Calculated properties

formula & space group & system & theory & change in volume [%] \\
\hline
WSSe & R3m & at 2 GPa & r2SCAN+D3(BJ) & -3.727 \\